First-principles data

Compound & Symmetry & Method & Remark & Computed band gap [eV] \\
\hline
Ge$_{3}$TeSe$_{2}$ & C2/m & r2SCAN+rVV10 & - & 0.00 \\
CuAuSiTe$_{3}$ & P2$_{1}$ & HSE06 & - & 0.88 \\
Ca2H2Te & P-3m1 & r2SCANh & - & 2.16 \\
CaLaO$_{2}$ & Fd$\bar{3}$m & r²SCAN & - & 0.00 \\
As$_{2}$O$_{2}$S & P1 & r2SCAN+rVV10 & - & 2.79 \\
TiGe$_{3}$O$_{8}$ & Cmmm & HSE06 & - & 3.54 \\
Na$_{5}$Sr$_{6}$Mg$_{7}$ & P$\bar{3}$m1 & r²SCAN & - & 0.00 \\
Fe2OsAl2Si3 & P-1 & HSE06 & - & 1.06 \\
RhAsSe & P2$_{1}$3 & r2SCAN+D4 & - & 1.11 \\
Mg5Te4S & I-4m2 & HSE06 & - & 3.06 \\
VOF3 & I41/a & DD-r2SCANH & - & 7.75 \\
NdCrOS$_{2}$ & C2/m & HSE06 & 4f levels left out & 1.20 \\
TbGeO3F & Cmc21 & r²SCAN & 4f levels left out & 3.86 \\
Tl2Pt3S4 & Fddd & HSE06 & - & 1.52 \\
KTaSe$_{2}$ & P6$_{3}$/mmc & evGW0 & - & 1.10 \\
SrMgMo4O14 & P-1 & r²SCAN & - & 3.64 \\